Computed values

| compound | space group | theory | result |
|---|---|---|---|
| trigonal BaPdRhO6 | #149 | r²SCAN | electrons per atom (filled shells, Ba 5p) 5.9; band centre from the valence band top (filled shells, Ba 5p) -10.80 eV; electrons per atom (filled shells, Pd 4d) 7.8; band centre from the valence band top (filled shells, Pd 4d) -4.11 eV; electrons per atom (filled shells, Rh 4d) 6.5; band centre from the valence band top (filled shells, Rh 4d) -4.59 eV |
| LaOF | Pnma | r²SCAN | electrons per atom (filled shells, F 2p) 5.5; band centre from the valence band top (filled shells, F 2p) -3.77 eV |
| monoclinic Cs2Li2PaTe4 | #12 | r2SCAN+rVV10 | electrons per atom (filled shells, Cs 5p) 6.0; band centre from the valence band top (filled shells, Cs 5p) -9.19 eV; electrons per atom (filled shells, Pa 6d) 2.5; electrons per atom (filled shells, Pa 5f) 1.8; band centre from the valence band top (filled shells, Pa 5f) -0.68 eV; electrons per atom (filled shells, Te 5s) 1.7 |
| orthorhombic Pu2Pt3Si5 | #72 | r²SCAN | electrons per atom (filled shells, Pu 6d) 2.6; band centre from the Fermi level (filled shells, Pu 6d) -4.00 eV; electrons per atom (filled shells, Pu 5f) 5.4; band centre from the Fermi level (filled shells, Pu 5f) -1.20 eV; electrons per atom (filled shells, Pt 5d) 8.9; band centre from the Fermi level (filled shells, Pt 5d) -4.86 eV |
| hexagonal YScGa | #189 | r²SCAN | electrons per atom (filled shells, Y 4d) 2.0; band centre from the Fermi level (filled shells, Y 4d) -1.36 eV; electrons per atom (filled shells, Sc 3d) 1.7; band centre from the Fermi level (filled shells, Sc 3d) -1.07 eV; electrons per atom (filled shells, Ga 4s) 1.2; band centre from the Fermi level (filled shells, Ga 4s) -6.11 eV |
| RbRuOsO6 | Imma | r²SCAN | electrons per atom (filled shells, Rb 4p) 6.0; band centre from the Fermi level (filled shells, Rb 4p) -10.36 eV; electrons per atom (filled shells, Ru 4d) 5.6; band centre from the Fermi level (filled shells, Ru 4d) -4.41 eV; electrons per atom (filled shells, Os 5d) 5.0; band centre from the Fermi level (filled shells, Os 5d) -5.66 eV |
| tetragonal Ni2Rh3Ir | #123 | r²SCAN | electrons per atom (filled shells, Ni 3d) 8.7; band centre from the Fermi level (filled shells, Ni 3d) -2.26 eV; electrons per atom (filled shells, Rh 4d) 8.2; band centre from the Fermi level (filled shells, Rh 4d) -3.09 eV; electrons per atom (filled shells, Ir 5d) 7.8; band centre from the Fermi level (filled shells, Ir 5d) -3.95 eV |
| K3La3USe8 | R-3m | r2SCAN+rVV10 | electrons per atom (filled shells, K 3p) 6.0; band centre from the valence band top (filled shells, K 3p) -13.73 eV; electrons per atom (filled shells, La 5d) 1.7; electrons per atom (filled shells, La 4f) 0.2; band centre from the valence band top (filled shells, La 4f) -1.59 eV; electrons per atom (filled shells, U 6d) 2.3 |
| monoclinic Y2Si9B36C | #8 | r²SCAN | electrons per atom (filled shells, Y 4d) 1.8; band centre from the valence band top (filled shells, Y 4d) -4.22 eV; electrons per atom (filled shells, Si 3p) 2.6; band centre from the valence band top (filled shells, Si 3p) -3.11 eV; electrons per atom (filled shells, B 2p) 2.4; electrons per atom (filled shells, C 2p) 3.5 |
| monoclinic Sc6Sn2BiTe3 | #12 | r2SCAN+rVV10 | electrons per atom (filled shells, Sc 3d) 1.8; band centre from the Fermi level (filled shells, Sc 3d) -2.42 eV; electrons per atom (filled shells, Sn 5s) 1.5; band centre from the Fermi level (filled shells, Sn 5s) -7.58 eV; electrons per atom (filled shells, Sn 5p) 3.4; band centre from the Fermi level (filled shells, Sn 5p) -1.97 eV |
| tetragonal BaCoZnP | #129 | r2SCAN+rVV10 | electrons per atom (filled shells, P 3p) 4.1; band centre from the Fermi level (filled shells, P 3p) -4.26 eV |
| SrZrSiO5 | C2/c | r²SCAN | electrons per atom (filled shells, Zr 4d) 1.7; band centre from the valence band top (filled shells, Zr 4d) -2.81 eV; electrons per atom (filled shells, Si 3p) 0.9; band centre from the valence band top (filled shells, Si 3p) -3.76 eV; electrons per atom (filled shells, O 2p) 5.1; band centre from the valence band top (filled shells, O 2p) -1.98 eV |
| triclinic C14H24AuKN2O6S2 | #2 | r2SCAN+rVV10 | electrons per atom (filled shells, S 3p) 4.2; band centre from the valence band top (filled shells, S 3p) -2.85 eV |
| hexagonal Zr5AgBi3 | #193 | r²SCAN | electrons per atom (filled shells, Zr 4d) 3.3; band centre from the Fermi level (filled shells, Zr 4d) -1.89 eV; electrons per atom (filled shells, Ag 4d) 9.7; band centre from the Fermi level (filled shells, Ag 4d) -5.48 eV; electrons per atom (filled shells, Bi 6s) 1.6; band centre from the Fermi level (filled shells, Bi 6s) -11.84 eV |
| Y3BBi | Cmmm | r2SCAN+rVV10 | electrons per atom (filled shells, Bi 6p) 3.8; band centre from the Fermi level (filled shells, Bi 6p) -2.91 eV |
| triclinic C24H26N2O14Zn2 | #2 | r2SCAN+rVV10 | electrons per atom (filled shells, N 2p) 3.5; band centre from the valence band top (filled shells, N 2p) -5.46 eV; electrons per atom (filled shells, H 1s) 0.6; band centre from the valence band top (filled shells, H 1s) -6.68 eV; electrons per atom (filled shells, Zn 3d) 9.9; band centre from the valence band top (filled shells, Zn 3d) -5.46 eV |
| monoclinic Cs2TlF5 | #12 | r²SCAN | electrons per atom (filled shells, F 2p) 5.7; band centre from the valence band top (filled shells, F 2p) -1.00 eV |
| tetragonal SrNiPtGa2 | #129 | r²SCAN | electrons per atom (filled shells, Ga 4p) 2.4; band centre from the Fermi level (filled shells, Ga 4p) -3.00 eV |
| orthorhombic LaCuGa4 | #63 | r²SCAN | electrons per atom (filled shells, Ga 4s) 1.1; band centre from the Fermi level (filled shells, Ga 4s) -6.13 eV; electrons per atom (filled shells, Ga 4p) 2.0; band centre from the Fermi level (filled shells, Ga 4p) -3.33 eV |
| orthorhombic ScFe2GeC | #63 | r²SCAN | electrons per atom (filled shells, Sc 3d) 1.8; band centre from the Fermi level (filled shells, Sc 3d) -2.86 eV; electrons per atom (filled shells, Fe 3d) 6.8; band centre from the Fermi level (filled shells, Fe 3d) -2.83 eV; electrons per atom (filled shells, Ge 4s) 1.4; band centre from the Fermi level (filled shells, Ge 4s) -9.86 eV |
| tetragonal Ca2HfPt4Ge3 | #115 | r²SCAN | electrons per atom (filled shells, Ge 4p) 3.2; band centre from the Fermi level (filled shells, Ge 4p) -3.80 eV |
| trigonal FeNiGa | #156 | r²SCAN | electrons per atom (filled shells, Fe 3d) 6.8; band centre from the Fermi level (filled shells, Fe 3d) -2.73 eV; electrons per atom (filled shells, Ni 3d) 8.9; band centre from the Fermi level (filled shells, Ni 3d) -2.44 eV; electrons per atom (filled shells, Ga 4s) 1.2; band centre from the Fermi level (filled shells, Ga 4s) -7.74 eV |
| hexagonal CaCuP | #187 | r²SCAN | electrons per atom (filled shells, Cu 3d) 9.8; band centre from the Fermi level (filled shells, Cu 3d) -3.54 eV; electrons per atom (filled shells, P 3p) 4.7; band centre from the Fermi level (filled shells, P 3p) -3.28 eV |
| monoclinic CsFeH3CP2O10 | #14 | r2SCAN+U+rVV10 | electrons per atom (filled shells, Cs 5p) 6.0; band centre from the valence band top (filled shells, Cs 5p) -5.68 eV; electrons per atom (filled shells, Fe 3d) 5.6; band centre from the valence band top (filled shells, Fe 3d) -5.50 eV; electrons per atom (filled shells, H 1s) 0.4; band centre from the valence band top (filled shells, H 1s) -7.70 eV |